* Pt2Pd4Mg2B [I4/mmm]: GGA-PBEsol mean atomic volume 14.3 A^3/atom
* Bi3Ga3Sc10 [P-62m], neutral Bi vacancy (V_{Bi}), 32-atom cell: GGA-PBEsol DOS within ~0.4 eV of EF 0.915 states/eV per atom